First-principles data

NaMo6Se8 in R-3 by HSE06 => density of states within about 0.4 eV of the Fermi level 0.347 states/eV per atom
Cu2SiSe4 in I-42m, Br substituting for Se, 1 in 20 by PBEsol => density of states within about 0.4 eV of the Fermi level 0.626 states/eV per atom
SnGe₁₄C in #156, V_Ge⁰ (site 11 of 14), simulation box of 48 atoms by r2SCAN => density of states within about 0.4 eV of the Fermi level 0.160 states/eV per atom
RuRh₂ in #164, V_Ru⁰, simulation box of 27 atoms by r2SCAN => density of states within about 0.4 eV of the Fermi level 1.126 states/eV per atom
Ni₂PdCd₄ in #139 by SOGGA => density of states within about 0.4 eV of the Fermi level 0.431 states/eV per atom
HfNbPtS₆ in #156, Ptᵢ⁰, simulation box of 36 atoms by LDA => density of states within about 0.4 eV of the Fermi level 0.278 states/eV per atom
Pd₅Cu₂Sb in #69, Mn_Cu, substituted fraction x = 1/8 by r2SCAN => density of states within about 0.4 eV of the Fermi level 0.445 states/eV per atom, spin polarisation near the Fermi level 1.52 %, net spin moment of the cell 4.843 μB, largest spin moment on one atom 4.234 μB
Ti₂Cr₂C₃N in #166, V_C⁰ (next to 6 Cr), simulation box of 32 atoms by r2SCAN => density of states within about 0.4 eV of the Fermi level 0.460 states/eV per atom, spin polarisation near the Fermi level 31.15 %, net spin moment of the cell 12.51 μB, largest spin moment on one atom 1.893 μB
Fe₅Co₃Pt₈ in #6, V_Pt⁰ (site 6 of 8), simulation box of 32 atoms by HSEsol => density of states within about 0.4 eV of the Fermi level 0.326 states/eV per atom, spin polarisation near the Fermi level -31.84 %, net spin moment of the cell 52.01 μB, largest spin moment on one atom 3.560 μB
La8SnBi4Te3 in R-3m, Sb substituting for Bi (site 1 of 2), 1 in 8 by LDA => density of states within about 0.4 eV of the Fermi level 0.327 states/eV per atom
V4In2CN in P-3m1, O substituting for C, 1 in 4 by LDA => density of states within about 0.4 eV of the Fermi level 0.830 states/eV per atom
PtTe in #166, Sn_Pt, substituted fraction x = 1/14 by HSE06+D3(BJ) => density of states within about 0.4 eV of the Fermi level 0.361 states/eV per atom